HSE gives Cu₂CdGeS₃Se in No. 8 a computed minimum direct energy gap of 1.456 eV.